Calculated properties

Q: What does DFT (r2SCAN) give for BaIn₂TeSe₃ (C2, #5) (-3% biaxial strain in (100), no Poisson relaxation)?
A: The nearest-neighbor distance averaged over all atoms is 2.732 Å, the shortest Ba–X distance (X in the first shell) is 3.321 Å and the d_max from Ba to its first coordination shell is 3.528 Å.

Q: What does DFT (r2SCAN) give for ordered Ge₀.₇₅Si₀.₂₅O₂ (R-3, #148) (constrained to the Sn₃SiO₈ lattice)?
A: The nearest-neighbor distance averaged over all atoms is 1.946 Å and the average nearest-neighbor distance at the 6-coordinate Ge site is 2.053 Å.

Q: What does DFT (r2SCAN) give for Sr₂Ag₃In (Cm, #8) (constrained to the Ba₂Ag₃In lattice)?
A: The nearest-neighbor distance averaged over all atoms is 3.073 Å and the average nearest-neighbor distance at the 16-coordinate Sr site is 3.741 Å.

Q: What does hybrid DFT (HSE06) give for FeAsTe (P21/c) (-3% uniaxial strain along [010], other dimensions held)?
A: The nearest-neighbor distance averaged over all atoms is 2.365 Å, the shortest Te–X distance (X in the first shell) is 2.504 Å and the d_max from Te to its first coordination shell is 2.641 Å.

Task: estimate the DFT (r2SCAN) result for OsPdP (F-43m, #216) (constrained to the OsPdAs lattice).
Answer: nearest-neighbor distance averaged over all atoms 2.494 Å and average nearest-neighbor distance at the 8-coordinate P site 2.494 Å

Task: estimate the DFT (r2SCAN) result for W2CoCu (Pmm2) (on the lattice of W2CoPt).
Answer: nearest-neighbor distance averaged over all atoms 2.662 Å and average nearest-neighbor distance at the 12-coordinate Cu site 2.707 Å

Q: What does hybrid DFT (HSE06) give for Cs₂N₃I (P4/mbm, #127) (constrained to the Rb₂N₃I lattice)?
A: The nearest-neighbor distance averaged over all atoms is 2.280 Å and the average nearest-neighbor distance at the 4-coordinate Cs site is 3.180 Å.

Task: estimate the DFT (r2SCAN) result for SrSbPO₆ (P312, #149) (constrained to the SrSbAsO₆ lattice).
Answer: nearest-neighbor distance averaged over all atoms 1.875 Å and average nearest-neighbor distance at the 6-coordinate P site 1.752 Å

Q: What does DFT (r2SCAN) give for ordered AlP₀.₈As₀.₂ (R3m, #160) (constrained to the Ga₅P₄As lattice)?
A: The nearest-neighbor distance averaged over all atoms is 2.368 Å and the average nearest-neighbor distance at the 4-coordinate Al site is 2.379 Å.

Q: What does DFT (r2SCAN) give for CaY₂Pt₃ (P4/mmm, #123) (constrained to the CaSc₂Pt₃ lattice)?
A: The nearest-neighbor distance averaged over all atoms is 2.881 Å and the average nearest-neighbor distance at the 8-coordinate Y site is 2.889 Å.

Q: What does DFT (r2SCAN) give for ordered Rb₀.₆Li₀.₄I (Immm, #71)?
A: The nearest-neighbor distance averaged over all atoms is 3.199 Å and the average nearest-neighbor distance at the 8-coordinate Rb site is 3.843 Å.

Q: What does DFT (r2SCAN) give for In₄N₃As (Pm, #6) (constrained to the In₄N₃P lattice)?
A: The nearest-neighbor distance averaged over all atoms is 2.203 Å and the average nearest-neighbor distance at the 4-coordinate As site is 2.514 Å.

Task: estimate the r²SCAN+D3(BJ) result for ZrSn₂S₆ (R-3, #148) (constrained to the ZrSn₂Se₆ lattice).
Answer: nearest-neighbor distance averaged over all atoms 2.607 Å and average nearest-neighbor distance at the 3-coordinate S site 2.614 Å

Task: estimate the DFT (r2SCAN) result for Li₂BeSnS₄ (I-4, #82) (constrained to the Li₂BeSnSe₄ lattice).
Answer: nearest-neighbor distance averaged over all atoms 2.341 Å and mean distance between the S site and its first-shell neighbors 2.202 Å

Q: What does hybrid DFT (HSE06) give for Hf₂GePtS₈ (C2/m, #12) (constrained to the Hf₂SnPtS₈ lattice)?
A: The nearest-neighbor distance averaged over all atoms is 2.452 Å and the average nearest-neighbor distance at the 6-coordinate Ge site is 2.466 Å.

Task: estimate the DFT (r2SCAN) result for VIrO₄ (Cmmm, #65) (constrained to the RuIrO₄ lattice).
Answer: nearest-neighbor distance averaged over all atoms 1.945 Å and average nearest-neighbor distance at the 6-coordinate V site 1.958 Å

Q: What does DFT (r2SCAN) give for LaPt₃Al₂ (P6/mmm, #191) (applied [0001]–[11-20] shear of +2.25%)?
A: The nearest-neighbor distance averaged over all atoms is 2.661 Å, the shortest Al–X distance (X in the first shell) is 2.539 Å and the d_max from Al to its first coordination shell is 2.588 Å.

Task: estimate the DFT (PBEsol) result for TiPt₂Al (Fm-3m, #225) (constrained to the TiCu₂Al lattice).
Answer: nearest-neighbor distance averaged over all atoms 2.580 Å and average nearest-neighbor distance at the 8-coordinate Pt site 2.580 Å

Q: What does DFT (r2SCAN) give for Sr2CaPd3Si6 (C2/m) (on the lattice of Sr2CaNi3Si6)?
A: The nearest-neighbor distance averaged over all atoms is 2.534 Å and the average nearest-neighbor distance at the 6-coordinate Pd site is 2.374 Å.

Task: estimate the DFT (PBEsol) result for ScAlN2 (R3m) (+3% uniaxial strain along [0001], other dimensions held).
Answer: nearest-neighbor distance averaged over all atoms 1.973 Å, shortest N–X distance (X in the first shell) 1.932 Å and d_max from N to its first coordination shell 2.177 Å

Task: estimate the DFT (r2SCAN) result for MoCo (P4/mmm, #123) (constrained to the MoIr lattice).
Answer: nearest-neighbor distance averaged over all atoms 2.749 Å and average nearest-neighbor distance at the 12-coordinate Co site 2.752 Å

Task: estimate the hybrid DFT (HSE06) result for BaSrAsI (R3m, #160) (+1.6% biaxial strain in (11-20), no Poisson relaxation).
Answer: nearest-neighbor distance averaged over all atoms 3.288 Å, shortest I–X distance (X in the first shell) 3.628 Å and d_max from I to its first coordination shell 3.796 Å

Q: What does DFT (r2SCAN) give for HgRhNiIn (F-43m, #216) (constrained to the MgRhNiIn lattice)?
A: The nearest-neighbor distance averaged over all atoms is 2.693 Å and the average nearest-neighbor distance at the 8-coordinate Hg site is 2.693 Å.

Task: estimate the DFT (r2SCAN) result for hexagonal diamond Sn (P63/mmc) (-1.5% biaxial strain in the (0001) plane, other dimensions held).
Answer: nearest-neighbor distance averaged over all atoms 2.809 Å, shortest Sn–X distance (X in the first shell) 2.809 Å and d_max from Sn to its first coordination shell 2.835 Å